Computed values

According to HSE06 + SOC, the interface of HgxZn1−xTe (x = 0.125) with In0.9375Ga0.0625P0.625Sb0.375, pseudomorphic on GaSb(110) has a band offset VBM(Hg0.125Zn0.875Te) − VBM(In0.9375Ga0.0625P0.625Sb0.375) of -0.143 eV, a theoretical Eg(Hg0.125Zn0.875Te) of 1.599 eV and a theoretical Eg(In0.9375Ga0.0625P0.625Sb0.375) of 0.534 eV.
According to HSE06 + SOC, the interface of GaN with AlxGa1−xN (x = 0.1875), pseudomorphic on Al0.1875Ga0.8125N(0001) (remark: this method failed a lab check: barrier for holes) has a band offset VBM(GaN) − VBM(Al0.1875Ga0.8125N) of 0.145 eV.
At the a dielectric-dependent hybrid + SOC level, the interface of SrZrO3 with La0.5Bi0.5Sc0.75Lu0.25O3, pseudomorphic on LaScO3(001) shows a band offset VBM(SrZrO3) − VBM(La0.5Bi0.5Sc0.75Lu0.25O3) of -1.181 eV, a theoretical Eg(SrZrO3) of 5.902 eV and a theoretical Eg(La0.5Bi0.5Sc0.75Lu0.25O3) of 3.851 eV.
At the a dielectric-dependent hybrid + SOC level, the interface of β-AlInxGa1−xO3 (x = 0.25) with β-Ga2O3, pseudomorphic on β-Al0.25Ga1.75O3(−201) (remark: this method failed a lab check: barrier for holes) shows a band offset VBM(β-AlIn0.25Ga0.75O3) − VBM(β-Ga2O3) of -0.017 eV.